Simulation summary

Calculations on AgCuFr2S3O (Cm) with AM05+U (remark: doubtful: the cell and its end members may not have kept one structure) yield a mixing enthalpy with respect to Amm2 Fr2CuAgO4 and Amm2 Fr2CuAgS4 of 19.82 meV per atom.